Computed values

formula	symmetry	system	functional	remark	result
AlInN<sub>4</sub>Sc<sub>2</sub>	Pm	-	MACE-MPA-0 (machine-learned potential)	-	Hill shear modulus 48.27 GPa; polycrystalline Young's modulus (Hill) 128.6 GPa; Hill-averaged Poisson ratio 0.332; polycrystalline longitudinal sound velocity 6.623 km/s; polycrystalline transverse sound velocity 3.320 km/s; Debye temperature (elastic) 464.0 K
Na<sub>4</sub>P<sub>2</sub>Ra	R-3m	[1-100] axis strained uniaxially by -3%	hybrid DFT (HSE06)	without LO-TO splitting	highest-frequency Γ mode without LO–TO splitting 260 cm⁻¹
ordered Mg<sub>0.5</sub>Zn<sub>0.5</sub>Se	P-4m2	P = 2 GPa	DFT (r2SCAN)	-	mean atomic volume 24 Å3/atom
Al<sub>2</sub>As<sub>5</sub>Ga<sub>2</sub>In	Imm2	-	PET-MAD-S 1.6 (machine-learned potential)	-	Hill shear modulus 36.74 GPa; polycrystalline Young's modulus (Hill) 92.41 GPa; Hill-averaged Poisson ratio 0.258; empirically estimated Vickers hardness 5.548 GPa; polycrystalline longitudinal sound velocity 4.872 km/s; polycrystalline transverse sound velocity 2.784 km/s